{"compound": "amorphous Se-Si-Te (17 at.% Si and 14.9 at.% Te, balance Se)", "method": "r2SCAN+D3", "remark": "a learned potential made the glass", "formation energy [eV/atom]": -0.169}
{"compound": "amorphous Ge12Sb11Se51.6S25.4", "method": "r2SCAN+D3", "remark": "a learned potential made the glass", "formation energy [eV/atom]": -0.097}
{"compound": "amorphous Se-As-Ga (27 at.% As and 8 at.% Ga, balance Se)", "method": "r2SCAN+D3", "remark": "a learned potential made the glass", "formation energy [eV/atom]": -0.119}
{"compound": "amorphous Se-Sb (27 at.% Sb, balance Se)", "method": "r2SCAN+rVV10", "remark": "a learned potential made the glass", "formation energy [eV/atom]": -0.082}
{"compound": "amorphous Ge-S-Te-Si-Sb (28.7 at.% S, 18.3 at.% Te, 16 at.% Si and 8 at.% Sb, balance Ge)", "method": "r2SCAN+D3", "remark": "a learned potential made the glass", "formation energy [eV/atom]": -0.146}
{"compound": "amorphous Si45Al34Y21 oxynitride with 12% N", "method": "r2SCAN", "remark": "a learned potential made the glass", "formation energy [eV/atom]": -2.922}
{"compound": "amorphous aluminum silicon magnesium oxide (Al0.36Si0.36Mg0.28O1.54)", "method": "r2SCAN", "remark": "a learned potential made the glass", "formation energy [eV/atom]": -2.995}
{"compound": "amorphous Si38Sr31Mg22La9 oxynitride with 7% N", "method": "r2SCAN", "remark": "a learned potential made the glass", "formation energy [eV/atom]": -3.009}
{"compound": "amorphous SiSrTaON (18.7 at.% Si, 11.3 at.% Sr, 8.9 at.% Ta, 41.6 at.% O and 19.6 at.% N)", "method": "r2SCAN", "remark": "a learned potential made the glass", "formation energy [eV/atom]": -2.409}
{"compound": "amorphous Ge-Se-S-Si (33.1 at.% Se, 14.9 at.% S and 14 at.% Si, balance Ge)", "method": "r2SCAN+D3", "remark": "a learned potential made the glass", "formation energy [eV/atom]": -0.191}
{"compound": "amorphous strontium silicon scandium oxide (Sr0.49Si0.37Sc0.14O1.44)", "method": "r2SCAN", "remark": "a learned potential made the glass", "formation energy [eV/atom]": -3.240}
{"compound": "amorphous Si44Ta29Mg27 oxide", "method": "r2SCAN", "remark": "a learned potential made the glass", "formation energy [eV/atom]": -2.921}